When the reaction C2H3O2* + H2 → AcOH + H* at a full inhibitor layer of acetic acid (bound by AcOH + OH* → C2H3O2* + H2O; 3.4 per nm²) on amorphous WO3 with 4.1 OH per nm² (a model of tungsten's native oxide) (1.46 nm² cell) is calculated with r2SCAN+rVV10 (remark: this method missed its lab check on layers' densities and losses; one patch of a glass that a learned potential made; other bonds change too; the reference surface relaxed to a lower form), the reaction energy (from the separated reactants to the separated products) is 0.92 eV.